Calculated properties

Within ωB97X-D3(BJ), the activated complex in the gas-phase reaction between WF6 and Si(NH2)4 yielding W(NH2)F5 and SiF(NH2)3 (singlet path; second reactant: a molecular model of an amino group; surface modeled: silicon nitride) is found to have a magnitude of the imaginary frequency of 73 cm-1 and a total Hirshfeld charge on the first reactant's atoms of -0.14 e.